First-principles data

| formula | space group | system | functional | remark | result |
|---|---|---|---|---|---|
| aluminum nitride (AlN) | - | Au-on-Al substitution (AuAl), charge +2, spin 1, about C3v symmetry, nucleus: N with 4 Al at 1.91 to 2.13 Å, 3.03 Å from the atom with the most spin | DD-PBE0 on HSE06 geometries | - | a_iso(¹⁴N) 0.70 MHz; ¹⁴N anisotropic hyperfine constant b (A∥ = a + 2b) 0.17 MHz; ¹⁴N NQCC 2.47 MHz; N↑ − N↓ in the atom's Voronoi cell 0.024 electrons |
| gallium nitride (GaN) | - | complex formed by a F-on-N substitution and a Cd-on-Ga substitution (FN–CdGa), charge 0, spin 1/2, about C1 symmetry, nucleus: N with 4 Ga at 1.93 to 1.95 Å, 1.94 Å from the atom with the most spin, the lower in isotropic coupling's size of 2 such | PBEsol on HSE06 geometries | this charge is never the stable one | a_iso(¹⁴N) 27.0 MHz; ¹⁴N anisotropic hyperfine constant b (A∥ = a + 2b) 2.62 MHz; ¹⁴N NQCC -0.25 MHz; N↑ − N↓ in the atom's Voronoi cell 0.063 electrons |
| h-boron nitride | P63/mmc | complex formed by an O-on-N substitution and a N-on-B antisite (ON–NB), at the measured lattice, charge 0, spin 1/2, about Cs symmetry, nucleus: N with 1 N at 1.39 Å and 2 B at 1.44 to 1.48 Å, 1.39 Å from the atom with the most spin, mean of 2 alike | r2SCAN on HSE06 geometries | in a test radical the isotropic part was over 25% off the all-electron value | a_iso(¹⁴N) 0.76 MHz; ¹⁴N anisotropic hyperfine constant b (A∥ = a + 2b) 3.26 MHz |
| sinoite (disilicon dinitride oxide) | - | Co-on-Si substitution (CoSi), charge 0, spin 5/2, about C1 symmetry, nucleus: N with 2 Si at 1.72 Å and 1 Co at 1.81 Å, 1.81 Å from the atom with the most spin | PBEsol on HSE06 geometries | - | a_iso(¹⁴N) 6.33 MHz; ¹⁴N anisotropic hyperfine constant b (A∥ = a + 2b) -1.92 MHz; ¹⁴N NQCC -0.40 MHz; N↑ − N↓ in the atom's Voronoi cell 0.442 electrons |
| beta-Si3N4 | P63/m | Pd on Si's site, charge +1, spin 1/2, about Cs symmetry, nucleus: N with 2 Si at 1.72 to 1.74 Å and 1 Pd at 1.96 Å, 1.96 Å from the atom with the most spin, mean of 2 alike | PBEsol on HSE06 geometries | - | a_iso(¹⁴N) 4.83 MHz; ¹⁴N anisotropic hyperfine constant b (A∥ = a + 2b) 6.80 MHz; ¹⁴N NQCC 3.12 MHz; N↑ − N↓ in the atom's Voronoi cell 0.121 electrons |
| cubic yttrium oxide | - | complex formed by a N-on-O substitution and a Ge-on-Y substitution (NO–GeY), charge +3, spin 1/2, on the Y site with 6 O at a mean 2.28 Å, about C1 symmetry, nucleus: N with 1 O at 1.35 Å, 1 Ge at 1.90 Å and 1 Y at 3.13 Å, part of the defect and with the most spin | r2SCAN on HSE06 geometries | in a test radical the isotropic part was over 25% off the all-electron value | a_iso(¹⁴N) 52.7 MHz; ¹⁴N anisotropic hyperfine constant b (A∥ = a + 2b) 37.3 MHz |